Computed values

Formula & Symmetry & System & Theory & Remark & Result \\
\hline
solution-phase Si-Si bond oxidation of SiH(OH)$_2$-SiH$_3$ (Si cluster model, oxidizer: H$_2$SO$_5$, solvent: water) & - & microsolvated with 3 more H2O, 1 mol/L etchant, pre-formed etchant complex, alternative route, oxidation in several steps & ωB97M-V/C-PCM//B3LYP-D4 & this method missed its lab check & maximum Gibbs energy rise from the reactants or any minimum to a later transition state at 25 °C 94.7 kJ/mol \\
bare a-InGaZnO$_4$ & - & one impact of a neutral 5 eV F atom, incidence along the normal, b = 1.69 Å to O at the top and b = 0.10 Å to In at depth 1.2 Å below the top, aimed 0.1 Å from the highest In atom, slab at 0 K, depths referenced to the host's highest atom, positive below, negative above & r2SCAN molecular dynamics & the total energy wasn't well conserved; one trajectory, not a mean; a learned potential made the glass & kinetic energy of the target slab 1.2 fs into the simulation 0.00 eV; kinetic energy of the target slab 9.8 fs into the simulation 0.01 eV; kinetic energy of the target slab 18.1 fs into the simulation 0.04 eV; kinetic energy of the target slab 26.3 fs into the simulation 0.25 eV; kinetic energy of the target slab 31.4 fs into the simulation 1.11 eV; kinetic energy of the target slab 42.1 fs into the simulation 2.81 eV \\
AlN & - & nitrogen interstitial adjacent to a nitrogen interstitial (N$_{i}$–N$_{i}$), charge -1, spin 1/2, about C1 symmetry, nucleus: Al with 5 N at 1.90 to 2.00 Å, 1.91 Å from the atom with the most spin & DFT-HSE06 & the isotropic part lacks core polarization & smallest-magnitude principal component of A(²⁷Al) 5.27 MHz; aluminum-27 A-tensor principal value ranked second by magnitude 6.28 MHz; aluminum-27 A-tensor principal value with the largest magnitude 17.5 MHz \\
GaAs & - & substitutional beryllium on the gallium site adjacent to a missing gallium atom (BeGa–VGa), total magnetic moment 2 μB for q = -2 and 1 μB for q = -3 & HISS & the pair isn't bound at some charges & generalized coordinate change ΔQ, charge states -2/-3 3.93 amu^½ Å; largest atomic displacement between the -2 and -3 charge states 0.32 angstrom \\
rutile TiO$_2$ & - & substitutional technetium on the titanium site (TcTi), charge 0, spin 3/2, about D2h symmetry, nucleus: Ti with 6 O at 1.92 to 1.99 Å, 3.57 Å from the atom with the most spin, mean of 4 alike & PBEsol on HSE06 geometries & not checked against measurements & ⁴⁷Ti quadrupolar coupling constant -14.2 MHz \\
SiBrI$_3$(ads) → SiI$_3$(ads) + Br(ads) on tetragonal MoSi$_2$(110) (Mo/Si termination) & - & - & rev-vdW-DF2 & the barrier may be too low, as DFT didn't follow the whole path & Br-Si bond length in the transition state (breaking bond) 3.62 angstrom; TS imaginary mode frequency with a frozen slab (absolute value) 25 cm^-1; net Bader charge of the adsorbate at the transition state -0.80 e; ZPE correction to the forward barrier -0.01 eV \\
a-SiO$_2$ (1.4 free OH nm⁻²) & - & etch step (*O)2Si(OH)2 + H2O(g) + H2O(g) → (*O)Si(OH)3 + *OH + H2O(g) (H2O breaking the Si-O back bond, with a second H2O as the proton's relay; once the site has reacted with 1 H2O), Si site with initial Si-O bond lengths of 1.61, 1.62, 1.63 and 1.63 Å, cleavage of the 1.63 Å bond, 1.45 nm² surface cell & rev-vdW-DF2//r2SCAN+rVV10 & r2SCAN+rVV10 missed its lab check on barriers; a better way to the gas may need less; one patch of a glass that a learned potential made; one site of one small amorphous model; the barrier may be largely the molecule's release from another site; the surface is metastable, as it has a lower form & max(E$_{later}$ − E$_{earlier}$) over all pairs of states on the reaction pathway, desorption included 1.02 eV \\
Ca/Hf co-doped SrTiO$_3$ perovskite (4 Ca replacing Sr and 4 Hf replacing Ti per 8 f.u.) & - & single-domain crystal at 0 K modeled by one zero-stress SQS, strain held fixed, space group P1, pseudocubic lattice constants a ≤ b ≤ c & DFT-PBEsol & the same calculation in r2SCAN+rVV10 missed its lab check; the perovskite cell's tilts and polarity may come from its cation order; the cell is polar, so this may be a frozen ferroelectric's response; omits the quantum motion that keeps real SrTiO3 non-polar & smallest eigenvalue of the static dielectric tensor 47.1; intermediate principal static dielectric constant 53.1; largest principal static dielectric constant 79.8 \\
amorphous In-Ga-Zn-O (In:Ga:Zn = 10:1:1) & - & O atom (bonded to 3 In and 1 Zn at 2.03 to 2.35 Å), melt-quench model no. 6, without defects & HSE06 on r2SCAN geometries & such values missed their lab check; a learned potential made the glass & ¹⁷O quadrupolar coupling constant C_Q 1.61 MHz \\
a-InGaO (In:Ga = 2:1) & - & O atom (neighbours In at 2.15 Å (which has 5 O), In at 2.21 Å (5 O), In at 2.22 Å (5 O), In at 2.38 Å (6 O); 2.33 Å from the defect) at an O vacancy (charge 0; the missing O was bonded to 2 In and 1 Ga; nearest metals Ga at 1.6 Å, In at 2.0 Å, In at 2.6 Å, In at 3.1 Å and In at 3.4 Å) & r2SCAN with a full core hole & such values missed their lab check; a learned potential made the glass & ΔE$_{onset}$ (O K-edge XAS, relative to the same atom without the defect) -0.17 eV; O K-edge absorption centroid shift relative to the same atom without the defect -0.33 eV \\
reaction Hf(HN(CH3)2)Cp(NH)* → HfCp(NH)* + HN(CH3)2* on Hf/N-terminated HfN(100) & - & - & optB88-vdW//rev-vdW-DF2 & this method puts whole depositions too far uphill & energy of reaction with all species adsorbed separately -0.71 eV \\
wet-etch step in which aqueous NH$_2$O⁻ breaks the Si-Ge bond of the SiGe cluster model Si(GeH$_3$)$_2$(OH)-GeH$_3$ & - & extra explicit waters: 3, etchant: 1 M, mechanism: associative & PBE0-D3(BJ)/SMD//B3LYP-D4 & this method missed its lab check; the change with temperature is unreliable; ωB97M-V's barriers for Ge and SiGe are far above those from measured etch rates & log10(k$_{Eyring}$/s⁻¹) per bond at 80 °C with 1 mol/L etchant 6.0 \\
amorphous Ga-Zn oxide (Ga:Zn = 1:5) & - & O atom (bonded to 4 Zn; 3.08 Å from the defect) at an O vacancy holding one H (charge -1; as H on metal; the missing O was bonded to 1 Ga and 3 Zn; nearest metals Zn at 1.6 Å, Zn at 2.2 Å, Zn at 2.2 Å, Ga at 2.3 Å and Zn at 3.3 Å) & HSE06 on r2SCAN geometries & such values missed their lab check; a learned potential made the glass; it may ionize in a larger cell; metals trap two of the electrons, and in HSE06 such forms are almost never as stable as charge +1 & ¹⁷O quadrupolar coupling constant C_Q 2.21 MHz \\
amorphous In-Ga-Zn oxide (In:Ga:Zn = 3:1:2) & - & Ga atom (bonded to 4 O; 3.15 Å from the defect) at an O vacancy (charge +2; the missing O was bonded to 2 In and 1 Zn; nearest metals Zn at 2.2 Å, In at 2.6 Å, In at 2.6 Å, Zn at 2.9 Å and In at 3.1 Å) & DFT-r2SCAN & such values missed their lab check; a learned potential made the glass & C_Q(⁷¹Ga) -10.1 MHz; electric field gradient asymmetry parameter 0.60 \\
initially clean TiN(100) surface with O added to a coverage of 11.2 × 10¹⁴ cm⁻² & - & recoil ejection of O from the surface, individual trajectory of oxygen recoiling perpendicularly outward from the very top of the slab, initial kinetic energy 10.04 eV, 2 O–Ti bonds to the surface, 0 K, 0.71 nm² cell & r2SCAN molecular dynamics & - & force on oxygen directed back towards the surface at 67.96 fs 0.22 eV/Å \\
IrO$_2$ & P4$_2$/mnm, No. 136 & vacancy-mediated manganese diffusion, Ir-site substitutional–vacancy pair, vacancy also on the Ir site & DFT-r2SCAN & not checked against measurements; a saddle isn't fully relaxed; a lower path may be missing; activation energies built on it missed their lab check & migration barrier in all three dimensions 4.60 eV; highest transition-state energy among the impurity hops, referenced to the ground-state impurity–vacancy complex 3.05 eV \\
MgZnSe2 & P-4m2 & Ir on Zn's site, an ordered alloy & r2SCAN+rVV10 & - & shortest Ir–Se bond length, q = +1 2.45 angstrom; distance of the Ir atom from the lattice site, charge +1 0.02 angstrom; shortest Ir–Se bond length, q = 0 2.51 angstrom; distance of the Ir atom from the lattice site, charge 0 0.00 angstrom; shortest Ir–Se bond length, q = -1 2.47 angstrom; distance of the Ir atom from the lattice site, charge -1 0.51 angstrom \\
aqueous reaction in which F⁻ breaks the Ge-Ge bond of the Ge model cluster Ge(OH)$_2$F-GeH$_3$ & - & extra explicit waters: 3, etchant: 1 M, mechanism: associative & ωB97M-V/C-PCM//B3LYP-D4 & this method missed its lab check; B3LYP-D4 and ωB97M-V disagree, so the saddle may be misplaced; a lower path may exist; ωB97M-V's barriers for Ge and SiGe are far above those from measured etch rates & maximum Gibbs energy rise from the reactants or any minimum to a later transition state at 25 °C 124.7 kJ/mol; log10(k$_{Eyring}$/s⁻¹) per bond at 25 °C with 1 mol/L etchant -9.1 \\
sapphire (Al$_2$O$_3$) & - & substitutional carbon on the aluminum site adjacent to substitutional carbon on the aluminum site (CAl–CAl), charge +3, spin 1/2, about C1 symmetry, nucleus: O with 3 Al at 1.80 to 1.84 Å, 2.63 Å from the atom with the most spin & PBEsol on HSE06 geometries & - & ¹⁷O isotropic hyperfine coupling constant -6.64 MHz; electron–nuclear dipolar coupling constant T for ¹⁷O (A∥ = A$_{iso}$ + 2T) -9.55 MHz; eQV_zz/h at the ¹⁷O nucleus 3.40 MHz; Voronoi spin population of the atom 0.059 electrons \\
SiH$_3$CH$_3$ adsorbed on a silicon-terminated Mo$_3$Si(110) slab precovered with 11.1 carbon atoms per nm² & - & surface cell area 1.35 nm² & rev-vdW-DF2 & this method missed its lab check on clean surfaces; the surface itself rearranges; the layer rearranges into a lower form than its reference; an adsorbed state may be short-lived; it may split as it lands; the layer has a lower arrangement that the search missed; may include a further rebuilding of the surface & adsorption energy (negative values indicate binding) -0.40 eV \\
β-Si$_3$N$_4$ & - & substitutional germanium on the silicon site adjacent to substitutional phosphorus on the silicon site (GeSi–PSi), total magnetic moment 1 μB for q = -2 and 0 μB for q = -3 & DFT-r2SCAN & it has rearranged away from the named sites; one charge is never the lowest (negative U); the pair isn't bound at some charges; such values missed their lab check & spectral width of the emission at T = 0 K (h⁺ capture, initial q = -3) 0.63 eV \\
I adsorbed on clean Nb(110), coverage 3.3 nm⁻² & - & 0.92 nm² surface cell & r2SCAN+rVV10 & - & back bonds broken per computational cell 0 \\
monoclinic HfO$_2$ & - & substitutional scandium on the hafnium site adjacent to an interstitial copper atom (Sc$_{Hf}$–Cu$_{i}$), charge +1, spin 1/2, about C1 symmetry, nucleus: Sc with 7 O at 2.05 to 2.33 Å and 1 Cu at 2.51 Å, part of the defect, 2.51 Å from the atom with the most spin & PBEsol on HSE06 geometries & transition-metal guests' couplings missed their lab check & a$_{iso}$(⁴⁵Sc) -4.36 MHz; (A$_∥$ − a$_{iso}$)/2 for the ⁴⁵Sc nucleus 0.32 MHz \\
surface reaction Ir(cyclo[C(CH$_2$)CHCHCHCH])_ads → Ir_ads + cyclo[C(CH$_2$)CHCHCHCH]_ads on Ir(100) & - & - & rev-vdW-DF2 & this method missed its lab check; an adsorbate's ring lies on the surface, and has nearly left its metal & activation energy from the adsorbed reactant 1.48 eV \\
gaseous ZnMe(dmae) & - & name: (2-dimethylaminoethoxo)(methyl)zinc & G0W0@ωB97X-D3(BJ)//ωB97X-D3(BJ) & not checked against measurements & ionisation energy of occupied level 8, counted from the highest, degenerate levels grouped 13.9 eV; ionisation energy of occupied level 9, counted from the highest, degenerate levels grouped 14.6 eV; ionisation energy of occupied level 10, counted from the highest, degenerate levels grouped 14.7 eV; ionisation energy of occupied level 11, counted from the highest, degenerate levels grouped 15.0 eV; ionisation energy of occupied level 12, counted from the highest, degenerate levels grouped 15.8 eV; ionisation energy of occupied level 13, counted from the highest, degenerate levels grouped 15.8 eV \\
MgZnO2 (Pmc21) with Al on 12.5% of the Mg sites (2.6×10²¹ cm⁻³) & - & ordered alloy, periodic array of neutral dopants, at the undoped r2SCAN lattice, no spin-orbit coupling & TASK on r2SCAN geometries & the same calculation in HSE06 missed its lab check & computed ΔE$_g$ (undoped host, same electron density, jellium background) -0.184 eV; blue shift of the absorption edge of the undoped host at the same electron concentration in jellium 1.350 eV; electron effective mass from the plasma frequency (undoped host in jellium, same n) 0.593 mₑ; unscreened ω$_p$ of the jellium-compensated pristine host at equal electron concentration 2.48 eV \\
CoSi(100) slab with one Sc atom substituted at the Co site 0.1 Å below its Co/Si-terminated surface & - & off-site relaxation of Sc & RPBE on rescaled rev-vdW-DF2 geometries & the same calculation in rev-vdW-DF2 missed its lab check on pure metals & seg. energy (ref. like site at depth 4.3 Å, negative favors this site) -2.35 eV \\
the gas-phase protolysis RuOF4 + H2O2 → RuO(OOH)F3 + HF & - & - & PBE0-D3(BJ)//ωB97X-D3(BJ) & the same calculation in ωB97M-V missed its lab check on activation energies & activation enthalpy ΔH‡ at 298 K for the singlet pathway from isolated reactants -3.2 kJ/mol \\
reactant-side complex (gas-phase protolysis, Ti(CH$_3$O)$_3$Cl + CH$_3$OH → Ti(CH$_3$O)$_4$ + HCl) & - & spin multiplicity 1 & PBE0-D3(BJ)//ωB97X-D3(BJ) & not checked against measurements & H$_{rel}$ (298 K, separated reactants as zero) -37.3 kJ/mol \\
gas-phase reaction in which HBr adds oxidatively to the acetylacetonato complex Ir(acac)(CO)$_2$ to produce IrH(acac)Br(CO)$_2$ & - & acac: acetylacetonate & ωB97X-D3(BJ) & the path may end in a higher isomer of the product & ΔS$_r$(T = 298 K, P = 1 bar) -150.6 J/(mol K); change in zero-point energy on reaction 10.8 kJ/mol \\
a-InZnO (In:Zn = 2:1) & - & In atom (bonded to 5 O; to 6 O without the defect; 2.51 Å from the defect) at an O vacancy holding one H (charge +1; as H on metal; the missing O was bonded to 4 In and 1 Zn; nearest metals Zn at 2.1 Å, In at 2.3 Å, In at 2.3 Å, In at 2.5 Å and In at 2.7 Å) & DFT-r2SCAN & not checked against measurements; a learned potential made the glass; without the cell's charged background, about 0.2 eV higher per unit of positive charge; with the core hole its sign may differ & initial-state In 1s binding energy relative to the average for indium in the defect-free film 0.29 eV; change in the atom's initial-state In 1s binding energy on introducing the defect 0.15 eV \\
4H-SiC & P63mc & C on Si's site next to Mg on Si's site, on the hexagonal site of Si and the quasi-cubic site of Si, net spin 2 μB at charge 0 and 1 μB at charge -1, in a metastable form at charge -1 & HISS & the spin is unsure; such values missed their lab check & Franck–Condon shift d$_{FC}$ in charge state 0, from the geometry of charge state -1 0.44 eV; Huang-Rhys parameter for charge state 0, from the relaxed geometry of charge state -1 6.4; accepting-mode phonon energy ħΩ for charge state 0, along the 0/-1 configuration coordinate 63 meV; Franck–Condon shift d$_{FC}$ in charge state -1, from the geometry of charge state 0 0.51 eV; Huang-Rhys parameter for charge state -1, from the relaxed geometry of charge state 0 6.8; accepting-mode phonon energy ħΩ for charge state -1, along the 0/-1 configuration coordinate 69 meV \\